Calculated properties

[TPSS] ZrAuCuIn (space group F-43m) (remark: doubtful): mean Fermi velocity ⟨vF⟩ = 6.209 10⁵ m/s
[GGA-PBEsol] Rh2Pd3Pt3 (space group C222): B0 = 259 GPa
[rev-vdW-DF2] Sn3Br4I2 (space group P-3m1), under biaxial strain of +1% in the (0001) plane: electron effective mass = 0.51 mₑ
[GGA-PBEsol] Ni3Fe (space group P63/mmc): computed bandgap energy = 0.00 eV
[CHGNet 0.3.0 (machine-learned potential)] orthorhombic TiNiSi (space group Pnma), +2% uniaxial strain along [100]: energy difference ΔE with respect to the unstrained lattice = 0.917 meV/atom, σ (uniaxial, tension positive) = 1.261 GPa
[r²SCAN] MnNi10 (space group C2/m): mean density of states in a window of roughly ±0.4 eV centred on EF = 0.974 states/eV per atom, spin polarization P close to the Fermi level = -67.01 %, maximum spin magnetic moment on a single atom = 3.510 Bohr magnetons
[r²SCAN] Nb5WC3N3 (space group P3m1), under biaxial strain of -2.25% in the (10-10) plane: cell volume per atom = 10.7 Å3/atom
[r²SCAN] Cs4CdSc2Cl12 (space group R-3m), [11-20]–[1-100] shear strain: +2.25%: energy difference ΔE with respect to the unstrained lattice = 0.617 meV/atom, stress in shear = 0.293 GPa
[GGA-PBEsol] Ca2SbI (space group P3m1) (remark: doubtful): harmonic mean of the directional hole effective masses = 0.811 mₑ
[r²SCAN] Cu2HgSiSSe3 (space group Cm): electron effective mass = 0.09 mₑ
[r²SCAN] VBr3 (space group C2/m), spins alternating (001) planes: maximum spin magnetic moment on a single atom = 1.906 Bohr magnetons
[GGA-PBEsol] CuAsTe3 (space group Cmc21): cell volume per atom = 27.3 Å3/atom
[MS-PBEl] Cu4SiGeTe6 (space group Cm): mean density of states in a window of roughly ±0.4 eV centred on EF = 0.209 states/eV per atom
[MS-B86bl] NbWIrCu (space group Pmm2): mean density of states in a window of roughly ±0.2 eV centred on EF = 0.603 states/eV per atom, mean Fermi velocity ⟨vF⟩ = 4.301 10⁵ m/s
[r²SCAN+D3(BJ)] ordered ReS1.5Se0.5 (space group R3m): cell volume per atom = 18.8 Å3/atom
[MS0] In3AlP2Sb2 (space group P3m1): computed bandgap energy = 0.00 eV